Simulation summary

NaCd (Pmmn) was studied in WC, where its density of states within about 0.2 eV of the Fermi level equals 0.390 states/eV per atom. Cd3Zn5 (Pmm2) was studied in GGA-PBE, where its density of states within about 0.2 eV of the Fermi level equals 0.259 states/eV per atom. Within r2SCAN meta-GGA, rhombohedral Cu3 Ni3 Sn2 (R-3m, no. 166) (under 5 GPa) is found to have a density of states within about 0.2 eV of the Fermi level of 0.400 states/eV per atom. tetragonal Co6 Fe1 Mn1 (P4/mmm, no. 123) was studied in GGA-PBEsol (remark: doubtful), where its density of states within about 0.2 eV of the Fermi level equals 1.464 states/eV per atom, its spin polarisation near the Fermi level equals -17.56 % and its largest spin moment on one atom equals 2.553 μB. δ2-MoN was studied in GGA-PBE, where its density of states within about 0.2 eV of the Fermi level equals 0.466 states/eV per atom and its mean Fermi velocity equals 6.964 10⁵ m/s. Within GGA-PBEsol, hexagonal Au1 Ge1 Lu1 (P63mc, no. 186) (in the ScAuGe lattice) (remark: doubtful) is found to have a density of states within about 0.2 eV of the Fermi level of 0.154 states/eV per atom. cubic Mg2 Pb1 (Fm-3m, no. 225) was studied in PW91, where its density of states within about 0.2 eV of the Fermi level equals 0.089 states/eV per atom. Within GGA-PBEsol, a 2D sheet of Cl1 Ni1 O1 is found to have a density of states within about 0.2 eV of the Fermi level of 0.740 states/eV per atom. tetragonal Sb2 Th1 (P4/nmm, no. 129) was studied in DFT-LDA, where its density of states within about 0.2 eV of the Fermi level equals 0.425 states/eV per atom. trigonal Nb1 S3 Se1 Ta1 (P3m1, no. 156) was studied in PBE+D3(BJ), where its density of states within about 0.2 eV of the Fermi level equals 0.830 states/eV per atom. cubic Pt1 Si1 Zn1 (F-43m, no. 216) was studied in AM05, where its density of states within about 0.2 eV of the Fermi level equals 0.389 states/eV per atom and its mean Fermi velocity equals 10.11 10⁵ m/s. Within r2SCAN meta-GGA, cubic Hg2 La1 Mg1 (Fm-3m, no. 225) (under uniaxial strain of +2% in the [110] direction) is found to have a density of states within about 0.2 eV of the Fermi level of 0.441 states/eV per atom and a mean Fermi velocity of 7.664 10⁵ m/s. bcc In was studied in PW91, where its density of states within about 0.2 eV of the Fermi level equals 0.458 states/eV per atom and its mean Fermi velocity equals 15.17 10⁵ m/s. Within GGA-PBE, monoclinic Cr1 Hf2 N4 Ti1 (P2/m, no. 10) (+3% equibiaxial strain in (100), other strain components zero) is found to have a density of states within about 0.2 eV of the Fermi level of 0.524 states/eV per atom, a spin polarisation near the Fermi level of 6.28 %, a largest spin moment on one atom of 1.920 μB and a mean in-plane stress, positive in tension of 15.78 GPa. Within PBEsol+SOC, monoclinic Ge1 Pt2 Si1 (P21/m, no. 11) (+3% isotropic strain within the (010) plane) is found to have a density of states within about 0.2 eV of the Fermi level of 0.287 states/eV per atom. tetragonal Ga1 La2 Ni1 Sb4 (P-4m2, no. 115) was studied in AM05, where its density of states within about 0.2 eV of the Fermi level equals 0.402 states/eV per atom.